Within rev-vdW-DF2, the reaction MoO2(C2H5)Br* → MoO2Br* + C2H5* on Mo(110) is found to have a transition-state Mo–C bond length for the bond being broken of 3.11 angstrom, a transition-state imaginary-mode wavenumber with immobile slab atoms, sign dropped of 183 cm^-1, a total net Bader charge of the adsorbed species in the TS geometry of -2.39 e and a zero-point vibrational energy correction to the forward reaction barrier of -0.09 eV.